DFT results

| formula | symmetry | system | theory | remark | electronic density of states near the Fermi level (within about 0.4 eV) [states/eV per atom] |
|---|---|---|---|---|---|
| monoclinic Ti5Se8 | C2/m, no. 12 | substitutional bromine impurity at the selenium site (Br_Se) (site 3 of 3), sublattice concentration 1/16 | HSE06 hybrid DFT | doubtful: the k-mesh, or the interpolation on it, may be too coarse | 0.400 |